Simulation summary

With DFT (r2SCAN), we obtain for Ni2PtSn in Fm-3m a reflectance trough wavelength of 460 nm and a reflectivity at the dip of 37 %.
With r²SCAN+U, we obtain for monoclinic Ta2Mn4O9 in Cc, monoclinic a stiffness matrix element C44 of 59.8 GPa, a stiffness matrix element C55 of 59.4 GPa, a stiffness matrix element C66 of 68.7 GPa, a stiffness matrix element C15 of 2.5 GPa, a stiffness matrix element C25 of 16.0 GPa and a stiffness matrix element C35 of 6.4 GPa.